DFT results

Compound  Method  Remark  Common logarithm of the compensating charge per cubic centimetre
ZnTe:Li (N_Li = 10^15.9 cm⁻³, T_growth = 500 °C, anion share = 1)  Ours   (r²SCAN)  an upper limit  12
WS2, doped with 10^20.65 cm⁻³ Nb, grown at 600 °C with anion share 0.6 and 10^−3.5 bar of hydrogen, annealed at 600 °C  Ours   (r²SCAN)  hydrogen from H2 or its compound with the anion, whichever gives it the lower chemical potential; an upper limit  12
BAs, doped with 10^18.8 cm⁻³ Be, grown at 900 °C with anion share 1  VASP (PBEsol with hybrid band edges)  an upper limit  12